DFT results

crystal, symmetry, functional, unit-cell edge length a [Å], c [Å], lab value
strontium oxide SrO2, "I4/mmm, no. 139", PBE, 3.566, 6.815, "a = 5.03 Å (CaC2 type, larger face-centred tetragonal cell)"